Computed values

Compound	Space group	System	Functional	Remark	Result
cadmium chromium sulfide thiospinel	-	Co substituting for Cr, 12.5% Co-doped	DFT-PBEsol	-	total magnetic moment per cell 21 μB; largest local magnetic moment (spin contribution) 2.687 μB
β-LiAsSe₂	-	-	DFT-PBEsol	-	formation energy per atom -0.56 eV/atom
InGaN₂	No. 156	neutral In vacancy (site 2 of 2), supercell size: 32 atoms	DFT-PBE	doubtful: the moment doesn't fit the electron count, so bands are partly filled on this k-mesh	total magnetic moment per cell 2.734 μB; largest local magnetic moment (spin contribution) 0.734 μB
PtRu₂GaAl₂	No. 65	-	r2SCAN+rVV10+SOC	-	calculated band gap 0.00 eV
Co	-	(001) film, about 14 Å thick	DFT-PBEsol	-	work function 4.78 eV
ReSb₄	No. 2	-	DFT-PBEsol	-	calculated band gap 0.00 eV
famatinite Cu₃SbS₄	No. 121	-	DFT-r2SCAN	-	density of electronic states g(E) within roughly 0.4 eV on either side of the Fermi level 0.235 states/eV per atom
Pd₄Te₅Se₃	No. 156	-	DFT-PBEsol	-	density of electronic states g(E) within roughly 0.4 eV on either side of the Fermi level 0.454 states/eV per atom; PdTe₂–PdSe₂ mixing energy (P3̄m1 endmembers as reference) 2.712 meV per atom
SrCu₂Ga	No. 166	-	PBE+D3(BJ)	-	density of electronic states g(E) within roughly 0.2 eV on either side of the Fermi level 0.474 states/eV per atom; mean Fermi speed 6.318 10⁵ m/s
MnReS4	P-1	sheet, 1 layer	PBE+D3(BJ)	-	average nearest-neighbour interatomic distance 2.286 Å; thickness between the outermost atoms 3.326 Å; lattice constant a 6.213 Å; b-axis lattice constant 6.330 Å
lutetium tantalate	No. 13	(001) surface, 10.5 Å thick layer	HSE06@PBE	-	ionization energy 7.84 eV
BiRuO3	R3c	neutral Ru vacancy, 30-atom cell	DFT-PBEsol	doubtful	density of electronic states g(E) within roughly 0.4 eV on either side of the Fermi level 0.645 states/eV per atom
copper diselenide	No. 205	(001) surface, 12.1 Å thick layer	DFT (LDA)	-	work function 5.11 eV
fluorite-type cobalt disilicide	-	neutral Si self-interstitial, supercell size: 24 atoms	DFT-PBEsol	-	density of electronic states g(E) within roughly 0.4 eV on either side of the Fermi level 0.215 states/eV per atom
SnGeBi4Te8	C2/m	-	GLLB-SC	-	directionally averaged hole effective mass (harmonic mean) 0.107 m_e
calcium carbide	No. 139	-	DFT-HSE06	-	calculated band gap 2.62 eV